Computed values

Nb2AlC MAX phase (space group P63/mmc), point defect V_Al^{×}, Al-rich by r²SCAN => formation energy before relaxation 3.38 eV, ΔM_tot 0.0 Bohr magnetons
orthorhombic Sr4(CN2)N2 (001) surface (space group Pnma), Sr-terminated, with Sr and N beneath, from the bulk band edges by HSE06 => ionization potential (IP) 2.20 eV
rhombohedral CuGeAsS (space group R3m), point defect Mg_Cu, in the growth that favours it most by r²SCAN with HSE06 band edges => defect formation energy of the +1 charge state for E_F at the valence band edge 0.61 eV, defect formation energy of the 0 charge state for E_F at the valence band edge 0.98 eV
Nb2CAs MAX phase (10-10) surface, terminated by As (out of Nb2As), with 2 Nb (out of Nb2As) and 2 C beneath by r²SCAN => outward relaxation of surface As atoms relative to the slab center 0.12 Å
orthorhombic BaIn2 (101) surface (space group Imma), Ba-terminated, with 2 In beneath by r²SCAN => azimuthally averaged tensile surface stress 0.8 N/m
monoclinic Y6GaTe5 (010) surface (space group C2/m), Te-terminated, with Te and 2 Y beneath by r²SCAN+rVV10 => outward relaxation of surface Te atoms relative to the slab center 0.06 Å
Aurivillius-phase SrBi2Nb2O9 (110) surface (space group Cmc21), O-terminated, with Bi, O and NbO beneath by r²SCAN => energy of filled surface states above the top of the valence band 0.63 eV, surface LUMO depth below the bulk conduction band minimum 0.14 eV, azimuthally averaged tensile surface stress -0.7 N/m
monoclinic BaPtCl6 (space group C2/c), point defect O_Cl, site 8f at 0.2 0.49 0.5 by r²SCAN+rVV10 with HSE06 band edges => luminescence band width at 300 K for capture of a hole by the defect with charge -1 0.48 eV